First-principles data

r2SCAN+rVV10 run on CuIr₂Ta in I4/mmm, #139, neutral Ir vacancy (VIr), 32-atom host supercell finished: N(E) within ~0.4 eV of E_F = 0.540 states/eV per atom